According to r²SCAN, PbCuSc (space group F-43m, cubic) (in the unit cell of ScAuPb) has a nearest-neighbor distance averaged over all atoms of 2.850 angstrom and an average distance from the Cu site to its 8 nearest neighbors of 2.850 angstrom.
At the HSE06 level, Rb2CsP (space group Fm-3m, cubic) (in the unit cell of CsRb2As) shows a nearest-neighbor distance averaged over all atoms of 3.729 angstrom and an average distance from the P site to its 8 nearest neighbors of 3.729 angstrom.
At the r²SCAN level, Pb2GeS2Se (space group I4/mmm, tetragonal) (in the unit cell of Pb2SnS2Se) shows a nearest-neighbor distance averaged over all atoms of 2.849 angstrom and an average distance from the Ge site to its 6 nearest neighbors of 2.909 angstrom.
According to r²SCAN, Ba4ZnIn (space group P4/mmm) (on the lattice of Sr4ZnIn) has a nearest-neighbor distance averaged over all atoms of 3.433 angstrom and an average Ba-site bond length (first coordination sphere) of 3.825 angstrom.
According to r²SCAN, Al5In2As4P3 (space group R3m, rhombohedral) (ε_biax = +1% in the (0001) plane, all other strains zero) has a nearest-neighbor distance averaged over all atoms of 2.459 angstrom, a minimum first-shell distance around In of 2.529 angstrom and a maximum first-shell In–neighbour separation r_max of 2.574 angstrom.
According to r²SCAN, TiY2LaO (space group P4/mmm, tetragonal) (in the unit cell of LaY2ZrO) has a nearest-neighbor distance averaged over all atoms of 2.621 angstrom and an average distance from the Ti site to its 12 nearest neighbors of 3.487 angstrom.
According to r²SCAN, AlScN2 (space group P-4m2, tetragonal) (ε_biax = +2% in the (110) plane, all other strains zero) has a nearest-neighbor distance averaged over all atoms of 1.997 angstrom, a minimum first-shell distance around Sc of 2.109 angstrom and a maximum first-shell Sc–neighbour separation r_max of 2.109 angstrom.
According to r²SCAN, IrHfLiGe (space group F-43m, cubic) (under +3% shear between [001] and [110]) has a nearest-neighbor distance averaged over all atoms of 2.645 angstrom, a minimum first-shell distance around Ir of 2.650 angstrom and a maximum first-shell Ir–neighbour separation r_max of 2.738 angstrom.
At the r²SCAN level, GaIn5P4As2 (space group P3m1, trigonal) (in the unit cell of In5GaP4Sb2) shows a nearest-neighbor distance averaged over all atoms of 2.591 angstrom and an average distance from the As site to its 4 nearest neighbors of 2.672 angstrom.
According to r²SCAN, V3HfC2N2 (space group P3m1, trigonal) (in the unit cell of HfTa3C2N2) has a nearest-neighbor distance averaged over all atoms of 2.232 angstrom and an average distance from the V site to its 6 nearest neighbors of 2.244 angstrom.
At the r²SCAN level, Cd3Pt (space group P4/mmm, tetragonal) (in the unit cell of PtAu3) shows a nearest-neighbor distance averaged over all atoms of 2.815 angstrom and an average distance from the Cd site to its 12 nearest neighbors of 2.905 angstrom.
At the r²SCAN level, W3Ta2V (space group P4/mmm, tetragonal) (in the unit cell of TiTa2W3) shows a nearest-neighbor distance averaged over all atoms of 2.762 angstrom and an average distance from the V site to its 8 nearest neighbors of 2.725 angstrom.
At the r²SCAN level, orthorhombic CuSrO2 (under +3.6% shear between [010] and [001]) shows a nearest-neighbor distance averaged over all atoms of 2.036 angstrom, a minimum first-shell distance around Sr of 2.484 angstrom and a maximum first-shell Sr–neighbour separation r_max of 2.683 angstrom.
At the r²SCAN level, β-MoSi2 (space group P6222) (+2.4% biaxial strain in the (10-10) plane, other dimensions held) shows a nearest-neighbor distance averaged over all atoms of 2.605 angstrom, a minimum first-shell distance around Si of 2.595 angstrom and a maximum first-shell Si–neighbour separation r_max of 2.717 angstrom.
According to r2SCAN+rVV10, TaSeS (space group P2/m, monoclinic) (in the unit cell of PtSeS) has a nearest-neighbor distance averaged over all atoms of 2.527 angstrom and an average distance from the Ta site to its 6 nearest neighbors of 2.549 angstrom.
At the HSE06 level, HgMg4Se2Te3 (space group Imm2, orthorhombic) (in the unit cell of Mg4MnSe2Te3) shows a nearest-neighbor distance averaged over all atoms of 2.686 angstrom and an average distance from the Hg site to its 4 nearest neighbors of 2.805 angstrom.